DFT results

Task: estimate the DFT-r2SCAN result for magnesium impurity at the (112̄2)[11̄00] symmetric tilt boundary in hexagonal close-packed ruthenium (solute coverage of one atom per 0.95 nm²) (remark: not checked against measurements; the host has moments that may be an artifact).
Answer: E_seg^FS (substitutional site in bulk Ru → most stable site on either fracture surface, negative = bound) -2.12 eV